DFT results

The ligand transfer F* + SiHCl(CH3)2 → Cl* + SiHF(CH3)2, which hands Cl to the added Zr atom (originally bonded to 6 F) on β-ZrF4(100) with one added ZrF4 unit (1.54 nm² cell) was studied in r2SCAN+rVV10, where its interatomic Cl-Zr distance in the activated complex (bond made by the reaction) equals 2.52 Å, its interatomic Si-F distance in the activated complex (bond made by the reaction) equals 1.96 Å, its Si-Cl separation at the saddle point (bond broken in the reaction) equals 2.49 Å, its F-Zr separation at the saddle point (bond broken in the reaction) equals 2.05 Å and its lower bound on the magnitude of the transition-state imaginary frequency equals 190 1/cm.

The ligand transfer F* + AlCl3 → Cl* + AlFCl2, which hands Cl to a top Zr atom (originally bonded to 5 F and 3 O) on fluorinated m-ZrO₂(1̄11), F areal density 18.0 × 10¹⁴ cm⁻² (1.33 nm² surface cell) was studied in r2SCAN+rVV10 (remark: the starting site has a lower form; the surface is metastable, as it has a lower form), where its interatomic Cl-Zr distance in the activated complex (bond made by the reaction) equals 2.41 Å, its interatomic Al-F distance in the activated complex (bond made by the reaction) equals 1.84 Å, its Al-Cl separation at the saddle point (bond broken in the reaction) equals 2.96 Å, its F-Zr separation at the saddle point (bond broken in the reaction) equals 2.55 Å and its lower bound on the magnitude of the transition-state imaginary frequency equals 55 1/cm.